Simulation summary

an Al1 Zr4(001) slab (I4/m, #87) (8.5 Å thin film) was studied in optB88-vdW, where its work function equals 3.18 eV.

an Al1 Au2(001) slab (Pnma, #62) (13.3 Å thin film) was studied in MS-B86bl, where its work function equals 4.75 eV.